DFT results

Compound  System  Method  Remark  Isotropic ¹⁷O hyperfine coupling a [MHz]  Axial ¹⁷O hyperfine coupling b (A∥ = a + 2b) [MHz]  Quadrupole coupling eQVzz/h of ¹⁷O [MHz]  Net spin on the atom (in its Voronoi cell) [electrons]
α-aluminum oxide  complex of substitutional Mg on the Al site and substitutional Ca on the Al site, charge -1, spin 1/2, about C1 symmetry, nucleus: O with 4 Al at 1.86 to 1.98 Å, 4.93 Å from the atom with the most spin  DD-PBE0 on HSE06 geometries  -  -3.44  -2.96  2.35  0.015
monoclinic hafnia  substitutional Rh on the Hf site, charge 0, spin 1/2, about C1 symmetry, nucleus: O with 3 Hf at 2.08 to 2.13 Å, 2.67 Å from the atom with the most spin  PBEsol on HSE06 geometries  -  -16.3  -12.9  0.53  0.084
m-zirconium dioxide  complex of an O vacancy and substitutional Ca on the Zr site, charge +1, spin 1/2, on the O site with 3 Zr at a mean 2.09 Å, about C1 symmetry, nucleus: O with 2 Zr at 2.15 to 2.25 Å and 1 Ca at 2.27 Å, with the most spin  DD-PBE0 on HSE06 geometries  this charge is never the stable one  -41.3  -120  -14.3  0.812